DFT results

formula & symmetry & system & theory & remark & result \\
\hline
MnAu2 & I4/mmm, #139 & +3% biaxial strain in the (001) plane, other dimensions held & DFT (PBEsol) & doubtful & longest Mn bond length in the first coordination shell 2.945 angstrom \\
Fe3CoMn3 & Cm & +1% biaxial strain in the (100) plane & DFT (PBEsol) & doubtful & longest Mn bond length in the first coordination shell 2.459 angstrom; lattice strain Δd/d0 of the (100) planes -0.958 % \\
MnFe2 & C2/m, #12 & -2.4% biaxial strain in the (010) plane & DFT (PBEsol) & - & longest Mn bond length in the first coordination shell 2.455 angstrom; lattice strain Δd/d0 of the (010) planes 2.202 % \\
MnS & Cmc21 & -0.5% uniaxial strain along [001] & DFT (PBEsol) & - & longest Mn bond length in the first coordination shell 2.330 angstrom; ⟨ε⊥⟩ 0.202 % \\
Cd2MnSeTe2 & Imm2, #44 & - & DFT (PBEsol) & - & longest Mn bond length in the first coordination shell 2.699 angstrom \\
W3MnCo4P4 & Pm, #6 & +0.8% biaxial strain in the (010) plane & DFT (PBEsol) & - & longest Mn bond length in the first coordination shell 2.523 angstrom \\
NbMnP & Pnma, #62 & -2% uniaxial strain along [010] & DFT (PBE) & - & longest Mn bond length in the first coordination shell 2.950 angstrom; ⟨ε⊥⟩ 0.978 % \\
Pb4MnS2Te3 & C2/m, #12 & +3% biaxial strain in the (001) plane & DFT (PBEsol) & - & longest Mn bond length in the first coordination shell 3.163 angstrom; lattice strain Δd/d0 of the (001) planes -1.391 % \\